DFT results

According to r2SCAN+rVV10, a parallel-plate capacitor of wurtzite-type Al0.67Sc0.33N(0001) with both Pt(111) plates grounded (8 cation planes thick, ordered alloy with zigzag chains of the rarer cation, fcc Pt strained to fit the film, single domain, with 1/3 O added for each outermost cation at its top interface, polarized away from the top interface) (remark: not checked against measurements; an interface reacted; includes any change in the interface's reconstruction) has an uncorrected reaction energy for adding oxygen to the stoichiometric interface from O2 at 0 K of -2.96 eV per O added.